## Ba$_{3}$HfSn$_{2}$O$_{9}$ in P$\bar{3}$m1
r2SCAN results
elastic stiffness C11: 300 GPa
elastic stiffness C12: 94.2 GPa
elastic stiffness C13: 95.2 GPa
elastic stiffness C33: 299 GPa
elastic stiffness C44: 104 GPa
elastic stiffness C14: -1.5 GPa

## Ba$_{2}$SnSbP in P2$_{1}$/m
r2SCAN+rVV10 results
remark: elastically unstable
elastic stiffness C11: 39.8 GPa
elastic stiffness C12: 20.4 GPa
elastic stiffness C13: 26.7 GPa
elastic stiffness C22: 52.7 GPa
elastic stiffness C23: 20.9 GPa
elastic stiffness C33: 35.6 GPa

## Mn$_{5}$Ge in Cmmm
r2SCAN results
elastic stiffness C44: 84.7 GPa
elastic stiffness C55: 71.5 GPa
elastic stiffness C66: 82.5 GPa

## BaAgIn in C2/m
r2SCAN results
elastic stiffness C44: 10.4 GPa
elastic stiffness C55: 14.2 GPa
elastic stiffness C66: 10.5 GPa
elastic stiffness C15: 2.6 GPa
elastic stiffness C25: 4.8 GPa
elastic stiffness C35: -9.0 GPa